First-principles data

rhombohedral ordered Ba$_{0.5}$Sr$_{0.5}$PbBr (space group R3m) (1/1 SL) was studied in DFT (PBEsol), where its E$_{f}$ equals -1.34 eV atom⁻¹. Within DFT (PBEsol), orthorhombic Sc$_{2}$CoNiZn$_{2}$ (space group Pmma) (1/1 SL) is found to have an E$_{f}$ of -0.39 eV atom⁻¹. Within r2SCAN+D3(BJ), trigonal PtSeS (space group P3m1) is found to have an E$_{f}$ of -0.47 eV atom⁻¹. Within SOGGA, monoclinic HfZrCdC (space group C2/m) (2/2 SL) (remark: doubtful: it includes the strain energy of another functional's geometry) is found to have an E$_{f}$ of -0.64 eV atom⁻¹. trigonal NaAgCdSeS (space group P3m1) (2/2 SL) was studied in r2SCAN-L, where its E$_{f}$ equals -0.71 eV atom⁻¹. orthorhombic Y$_{2}$NiRh (space group Pmmn) (2/2 SL) was studied in r2SCAN meta-GGA, where its E$_{f}$ equals -0.55 eV atom⁻¹. Within PET-OMat-S (machine-learned potential), MnFeCoGa (space group I-4m2) (3 + 3 superlattice) is found to have an E$_{f}$ of -0.14 eV atom⁻¹. Within MACE-MPA-0 (machine-learned potential), tetragonal MnCu$_{4}$ZnIn$_{2}$ (space group P4/mmm) (remark: doubtful: it relaxed to a cell whose proportions differ from the given one's by over 8%) is found to have an E$_{f}$ of 0.04 eV atom⁻¹.